Crystal & Symmetry & Case & Method & Remark & Result & lab value \\
\hline
gaseous InCl3(NMe3)⁻ & - & doublet, anion of: trichloro(trimethylamine)indium & ωB97X-D3(BJ) & - & net atomic charge of indium in the Hirshfeld scheme 0.30 e; Hirshfeld partial charge on each chlorine atom -0.43 e; Hirshfeld charge on the trimethylamine ligand -0.02 e; Hirshfeld ρ_s(In) 0.57; spin population (Hirshfeld) of each chlorine atom 0.14; Hirshfeld spin population on the trimethylamine ligand 0.01 & - \\
antipolar orthorhombic (Pbca) ZrO2 with Al on 12.5% of the cation sites and Ta on 12.5% of the cation sites & - & stress-free, one quasi-random Zr24Al4Ta4O64 cell & r2SCAN+rVV10 & - & volume per cation 32.42 Å3 & - \\
a-Si3N4 with coverages of 4.3 nm⁻² for F and 4.3 nm⁻² for NH & - & etch step (*N)2SiF2 + HCl(g) → (*N)SiClF2 + *NH (HCl breaking the Si-N back bond; once the site has reacted with 1 HF), Si site with initial bond lengths Si-F 1.58, 1.58 Å and Si-N 1.72, 1.74 Å, breaking the 1.72 Å bond, 1.16 nm² cell & r2SCAN+rVV10 & not checked against measurements; one patch of a glass that a learned potential made; one site of one small amorphous model; the surface is metastable, as it has a lower form & reactant adsorption energy (negative if bound) -0.33 eV; ΔE_rxn (separated reactants → product, best site found) -0.98 eV & - \\
dissociation of SiHCl2Br into SiHCl2 and Br in the gas phase & - & - & CCSD(T)//ωB97X-D3(BJ) & not checked against measurements & bond dissociation energy at 0 K 3.96 eV & - \\
InGaZnO4 (amorphous, low density, 5.53 g/cm³) & - & O atom (bonded to 2 In and 1 Ga; 3.74 Å from the defect) at interstitial H (charge -1; as H on metal; nearest metals Ga at 1.5 Å, Ga at 2.5 Å, Ga at 2.6 Å, Zn at 3.2 Å and Ga at 3.4 Å) & r2SCAN & not checked against measurements; a learned potential made the glass; usually not the lowest form at this charge; includes a lasting rearrangement of the glass; without the cell's charged background, about 0.2 eV higher per unit of positive charge; with the core hole its sign may differ & initial-state contribution to the O 1s binding energy shift from the average over O atoms in the defect-free film -0.21 eV; initial-state O 1s core-level binding energy shift relative to the same atom in the defect-free structure 0.21 eV & - \\
reaction Ru(Me-amd)(CO)2* → Ru(Me-amd)(CO)* + CO* on Ru(10-11) & - & Me-amd: N,N'-dimethylacetamidinate & optB88-vdW//rev-vdW-DF2 & the same calculation in rev-vdW-DF2 missed its lab check & energy barrier for the surface reaction from the adsorbed initial state 0.33 eV & - \\
a free-standing (101) film of 8 cation layers cut from polar orthorhombic (Pca21) HfO2 & - & polar axis c, with 1 × (NH2⁻ added on the positive face and H⁺ added on the negative face) per 36 Å² cell & r2SCAN+rVV10 & the same calculation in HSE06 missed its lab check; sensitive to the arrangement of H; the k-mesh can miss a band edge & depth of the bulk valence band maximum below the vacuum level of the positive polar face 6.51 eV; IP (bulk VBM, P⁻ surface) 6.15 eV & - \\
clean Cu(111) & - & band of the skeletal bend at CH bonded to two C (mixed with the skeletal bend at CH bonded to two C and Cu; skeletal bend at C bonded to two C and N; the 5th highest in wavenumber of 5 such; one mode per cell) at the reacting site after the step aniline → NHPh* + H* (aniline dissociates at a bond to H), 0.9 nm² per periodic cell & rev-vdW-DF2 & not checked against measurements; the product may have lower forms & IR intensity per cell from the dynamic dipole normal to the surface 0.1 km/mol & - \\
the gas-phase ion-pair formation e⁻ + AlCl2(hfac) → AlCl(hfac)⁺ + Cl⁻ + e⁻ & - & hfac: hexafluoroacetylacetonato & r2SCAN-D4//ωB97X-D3(BJ) & not checked against measurements & thermochemical threshold at 0 K 8.31 eV & - \\
gaseous (CH2SiH2)2⁺ & - & doublet, cation of: 1,3-disilacyclobutane & ωB97X-D3(BJ) & - & ZPE 2.330 eV & - \\
conversion of adsorbed CH3CH2OH and adsorbed chlorine into adsorbed CH3CH2O and adsorbed HCl on Ir(111) & - & - & RPBE//rev-vdW-DF2 & not checked against measurements & ΔE_rxn (species adsorbed separately) 1.25 eV & - \\
NbPd2 & Immm & relaxed using the r2SCAN functional, a the shortest axis and c the longest & r2SCAN + Boltzmann transport with a constant relaxation time & this method missed its lab check on Hall coefficients for a constant mean free path; the mean Hall coefficient's sign depends on the scattering that is assumed; so anisotropic that a polycrystal's value can lie far from the mean & ordinary Hall coefficient R_0 at 295 K in a weak field parallel to a (negative for electron-like carriers) -0.005 ×10⁻¹⁰ m³/C; ordinary low-field Hall coefficient R_H for B ∥ b at 295 K (negative for electrons) -1.32 ×10⁻¹⁰ m³/C; ordinary part of the weak-field Hall coefficient at 295 K for H//c (R_H < 0 if electron-like) 0.432 ×10⁻¹⁰ m³/C; direction-averaged ordinary low-field Hall coefficient R_H at 295 K (negative for electrons) -0.298 ×10⁻¹⁰ m³/C & - \\
reaction 27/2 NiSi(s) + NiCp(NO)(g) → 29/4 Ni2Si(s) + 1/4 Si3N4(s) + 1/2 SiO2(s) + 5 SiC(s) + 5/2 H2(g) & - & - & r2SCAN+rVV10//rev-vdW-DF2 & this method missed its lab check, putting depositions too far uphill & reaction energy without zero-point or thermal corrections -9.80 eV; reaction Gibbs energy at 200 °C with all gaseous species at partial pressures of 1 bar -10.59 eV; reaction Gibbs energy at 300 °C with all gaseous species at partial pressures of 1 bar -10.66 eV; reaction Gibbs energy at 400 °C with all gaseous species at partial pressures of 1 bar -10.72 eV & - \\
NbNiAs & Pnma & r2SCAN structure, axes b < a < c & HSE06 + Boltzmann transport with a constant mean free path & not checked against measurements & transverse Lorentz-force magnetoresistance Δρ/ρ (mean over three axes, B × MFP = 100 T nm) 8.7 %; transverse Lorentz-force magnetoresistance Δρ/ρ (mean over three axes, B × MFP = 1000 T nm) 230 %; ordinary (orbital) longitudinal magnetoresistance averaged over three axes at a field–mean-free-path product of 100 T nm 4.5 %; ordinary (orbital) longitudinal magnetoresistance averaged over three axes at a field–mean-free-path product of 1000 T nm 44 % & - \\
In-Ga-Zn oxide (amorphous, 10:1:1 metal atomic ratio) & - & O atom (bonded to 2 In and 1 Zn; to 3 In and 1 Zn without the defect; 2.68 Å from the defect) at interstitial H (charge -1; as a hydroxyl; nearest metals Zn at 2.5 Å, In at 2.6 Å, In at 2.6 Å, In at 3.0 Å and In at 3.3 Å) & LAK on r2SCAN geometries & such values missed their lab check; a learned potential made the glass; it may ionize in a larger cell; metals trap two of the electrons, and in HSE06 such forms are almost never as stable as charge +1 & NQCC C_Q for ¹⁷O 2.86 MHz & - \\
reaction Cu(acac)2* → Cu(acac)* + acac* on Al-terminated θ-CuAl2(001) precovered with 2.7 C2H5 per nm² & - & 1.83 nm² cell, acac: acetylacetonate & harmonic transition-state theory on rev-vdW-DF2 & this method missed its lab check on clean surfaces' barriers; the surface itself rearranges; a bond is so stretched that an adsorbate may be little more than its pieces; it may split as it lands; the saddle has no imaginary mode on a rigid slab; may be too fast, as any rise to the separated fragments isn't counted & base-10 logarithm of the forward reaction rate constant in s⁻¹ at 200 °C 8.7; base-10 logarithm of the forward reaction rate constant in s⁻¹ at 300 °C 9.3; base-10 logarithm of the forward reaction rate constant in s⁻¹ at 400 °C 9.7 & - \\
chlorine substituting for oxygen in amorphous indium gallium zinc oxide (In:Ga:Zn = 4:2:3) & - & averaged across sites & HSE06 & a learned potential made the glass; not checked against measurements & reaction energy for filling the oxygen vacancy with ½Cl2 (charge state 0 → +1, Fermi level at the CBM, negative if favorable) -1.53 eV; reaction energy for filling the oxygen vacancy with ½Cl2 (charge state +2 → +1, Fermi level at the CBM, negative if favorable) -1.28 eV & - \\
aluminium & Fm-3m & H_i-S_Al defect pair (S off-center), 108-site supercell, H–S distance 2.65 Å, 2 shared host neighbors, H coordinated by 4 Al and S by 3 Al & r2SCAN & not checked against measurements; may include binding to the vacancy beside S & binding energy (positive for attraction) 0.156 eV & - \\
In2O3 (amorphous) & - & H atom (neighbours In at 1.84 Å (which has 5 O), In at 1.99 Å (4 O); nearest O at 2.50 and 2.59 Å) at interstitial H (charge -1; as H on metal; nearest metals In at 1.8 Å, In at 2.0 Å, In at 2.8 Å, In at 3.2 Å and In at 3.3 Å) & r2SCAN & such values missed their lab check, which had only other elements; a learned potential made the glass; usually not the lowest form at this charge & NQCC C_Q for ²H 0.044 MHz; asymmetry parameter η of the electric field gradient tensor 0.66 & - \\
3C-SiC & F-43m & Be on Si's site, in its lowest form at each charge & DD-r2SCAN & not checked against measurements & (-1/-2) defect level above the top of the valence band 1.42 eV; pressure dependence of the (-1/-2) level above E_V, d(E_T − E_V)/dP -3 meV/GPa; pressure coefficient of E_C − ε(-1/-2) 1 meV/GPa & SiC (phase not stated): defect level above the valence band 0.42 eV (for Be, Hall mobility, acceptor, one of two levels of double acceptor, simplified analysis, Hall measurements) \\
scandium trialuminide & Pm-3m & V_Al–O complex, O with 3 Al and 2 Sc neighbors, including Al vacancy formation, chemical potentials from gaseous O2 for O and the pure element for Al & r2SCAN+rVV10 on rescaled r2SCAN geometries & not checked against measurements & solution energy without ZPE correction -1.93 eV; ΔE_sol (with r2SCAN ZPE correction) -1.92 eV & - \\
cleavage of the Sn–O bond of Sn(OH)3–OSi(OH)3, a molecular model of tin silicate, by H2O2 in aqueous solution with retention of the O–O linkage & - & plus 3 explicit H2O, etchant conc. 1 M, route beginning with attachment of the incoming group to the metal & LC-ωPBE-D3(BJ)/SMD//B3LYP-D4 & this method missed its lab check; the metal has fewer neighbors than in many solids, so may react far more easily than its film; the metal may hold too few waters; ωB97M-V's barriers on metals are below measured ones; forms with a further bridge, which can be much lower, were left out & overall free-energy barrier ΔG‡ (25 °C, largest climb from the reactants or any earlier minimum) 54.4 kJ/mol; log10(k_Eyring/s⁻¹) per bond at 25 °C with 1 mol/L etchant 3.3 & - \\
Rh in place of one Ti atom 4.7 Å below the Si-terminated C54-TiSi2(111) surface & - & axes a < b < c & RPBE on rescaled rev-vdW-DF2 geometries & the same calculation in rev-vdW-DF2 missed its lab check on pure metals; the clean surface is partly reconstructed & ΔE_sub (Rh from Rh(s), Ti to Ti(s)) 0.70 eV & - \\
atomistic model 3 of SiO2 on the basal planes of 4H-SiC & - & Si atom (bonded to 1 H at 1.48 Å and 3 C at 1.89 to 1.91 Å; 0.6 Å into the 4H-SiC from the interface at the Si face (0001) of 4H-SiC) in a stack & HSE06 & one small model of the interface & IAO atomic charge of silicon in the electronic ground state 0.90 e & - \\
clean Si(001)-(2×1) under −1.5% biaxial strain & - & reaction As (second layer) + Si (top layer) → As (top layer) + Si (second layer) (direct exchange between the top two layers; the two bonded atoms swap places directly, with no adatom or vacancy to help), in-plane supercell area 2.29 nm² & HSE06-D3(BJ)//r2SCAN+rVV10 & not checked against measurements; its electronic state is in doubt & activation energy 1.35 eV; activation energy of the reverse reaction 2.33 eV & - \\
Si-N bond breaking in silicon oxynitride (modeled by the cluster Si(OSiH3)2(OH)-NHSiH3) by H2O with assistance from H3PO4 in aqueous solution & - & with 3 extra explicit water molecules and 1 M etchant, via an associative route & PBE0-D3(BJ)/SMD//B3LYP-D4 & this method missed its lab check; the change with temperature is unreliable; ωB97M-V's Si-N barriers are far below those from measured etch rates & log10(k_Eyring/s⁻¹) per bond at 80 °C with 1 mol/L etchant 2.1; log10(k_Eyring/s⁻¹) per bond at 160 °C with 1 mol/L etchant 2.1 & - \\
Ba3Ga2Al3 & P63/mmc & r2SCAN structure & HSE06 + Boltzmann transport with a constant mean free path & the same calculation in r2SCAN missed its lab check & apparent charge-carrier density from the modulus of the mean Hall constant at 295 K 0.678 ×10²² cm⁻³; Hall-effect mobility at 295 K per nm of carrier mean free path 3.02 cm²/Vs & - \\
an adlayer of atomic N on Ni/Si-terminated NiSi(010) (axes b < a < c) & - & 1.16 nm² cell & harmonic free energies on rev-vdW-DF2 & not checked against measurements; rough, and ignores reactions; a lower bound, as no denser layer was counted & thermodynamic equilibrium coverage (T = 200 °C, p = 10 Pa N2) 6.9 per nm²; thermodynamic equilibrium coverage (T = 300 °C, p = 10 Pa N2) 6.9 per nm²; thermodynamic equilibrium coverage (T = 400 °C, p = 10 Pa N2) 6.9 per nm² & - \\
oxygen vacancy (V_O) close to the interface between amorphous HfO2 and amorphous InGa3Zn2O8 & - & 6.3 Å into the a-InGa3Zn2O8 from interface 1 & HISS & one site in one model; a metastable level in HSE06; the glass itself may hold the carrier; a nearby site is lower; a lower state of another sort isn't counted; a lower structure may be missing; the same calculation in HSE06 missed its lab check & (+2/+1) charge transition level above the VBM of amorphous InGa3Zn2O8 3.27 eV & - \\
the gas-phase ion-pair formation e⁻ + Ru(CO)4(NCMe) → Ru(CO)4⁻ + MeCN⁺ + e⁻ & - & NCMe: acetonitrile & PBE0-D3(BJ)//ωB97X-D3(BJ) & not checked against measurements & thermochemical threshold at 0 K 10.74 eV & - \\
α-BaAl2Ge2 & - & structure optimized with r2SCAN, axes chosen so that c > a > b & LAK & its Fermi surface is small, so slight doping could change this greatly & Sharvin conductance per unit area through the (111) plane 0.0230 ×10¹⁵ S/m² & - \\
OH adsorbed on Si-terminated TaSi2(10-12) & - & - & optB88-vdW//rev-vdW-DF2 & the same calculation in rev-vdW-DF2 missed its lab check & formation energy relative to H2O(g) and H2(g) -1.16 eV & - \\